DFT results

Hf6MoAl(100) surface (I4/mmm), t_film = 11.3 Å / N12 / DOS near E_F (about ±0.2 eV): 0.966 states/eV per atom
LaFeSi3(100) surface (I4mm), t_film = 8.3 Å / DFT (LDA) / DOS near E_F (about ±0.2 eV): 0.657 states/eV per atom
CrMnIrSi(110) surface (F-43m), t_film = 4.1 Å / DFT-r2SCAN / DOS near E_F (about ±0.2 eV): 0.494 states/eV per atom / spin polarisation near the Fermi level: 28.49 % / max. atomic spin moment m_s: 4.140 μ_B
BaPdNiZn(11-20) surface (R3m), t_film = 8.6 Å / DFT-r2SCAN / DOS near E_F (about ±0.2 eV): 0.534 states/eV per atom
Mo2Ru4CuAl(11-20) surface (R-3m), t_film = 6.4 Å / DFT-r2SCAN / DOS near E_F (about ±0.2 eV): 0.777 states/eV per atom
YNi4As2 (P42/mnm), (001) surface, 3.7 Å film / SOGGA / DOS near E_F (about ±0.2 eV): 0.867 states/eV per atom
La3Pd3Ge (Imm2) / DFT-r2SCAN / DOS near E_F (about ±0.2 eV): 0.546 states/eV per atom
Nb3MoRu2(010) surface (Cmmm), t_film = 13.4 Å / DFT-r2SCAN / DOS near E_F (about ±0.2 eV): 0.725 states/eV per atom
YRh2B2C, (100) film, approximately 8 Å thick, with Cu on the outermost Rh sites / DFT-r2SCAN / DOS near E_F (about ±0.2 eV): 0.380 states/eV per atom / spin polarisation near the Fermi level: 24.49 % / max. atomic spin moment m_s: 0.161 μ_B
CrIr (P-6m2) / DFT-HSE06 / DOS near E_F (about ±0.2 eV): 0.685 states/eV per atom / average Fermi velocity: 5.277 10⁵ m/s
SrTl3 (Pm-3m), (111) surface, 16.9 Å film / DFT-r2SCAN (remark: doubtful: the cells may differ in a second way, such as a distortion that only some of them made, so their differences needn't come from the stated change) / DOS near E_F (about ±0.2 eV): 0.616 states/eV per atom
Co4Pt4Ni (I4/mmm), (100) surface, 7.9 Å film / GAM / DOS near E_F (about ±0.2 eV): 1.183 states/eV per atom / spin polarisation near the Fermi level: -77.33 % / max. atomic spin moment m_s: 2.091 μ_B